PBE run on CdCoC2O6 (R-3) finished: formation energy = -1.2 eV/atom
PBEsol run on MnP-type chromium monophosphide finished: formation energy = -0.7 eV/atom [observed: formation enthalpy = -106.7 kJ/mol (298 K)]
r2SCAN run on ordered RbAg4Te1.5Se1.5 (Pmm2) (remark: doubtful: it includes the strain energy of another functional's geometry) finished: formation energy = -0.4 eV/atom
MS2 run on TaWTe4 (P-6m2) (remark: doubtful: it includes the strain energy of another functional's geometry) finished: formation energy = -0.2 eV/atom
SevenNet-l3i5 (machine-learned potential) run on ordered Cs0.5Na0.5Au (P4/mmm) finished: formation energy = -0.3 eV/atom
PBEsol run on wurtzite cadmium(II) selenide (P63mc) (remark: doubtful: it includes the strain energy of another functional's geometry) finished: formation energy = -0.5 eV/atom [observed: formation enthalpy = -143.1 kJ/mol (α, 298 K)]
r2SCAN run on ordered Ta0.5Nb0.5 (Cmmm) finished: formation energy = 0.0 eV/atom
PBEsol run on ordered Cd0.2Zn0.8Te0.3S0.3Se0.4 (Pm) (remark: doubtful: it includes the strain energy of another functional's geometry) finished: formation energy = -0.5 eV/atom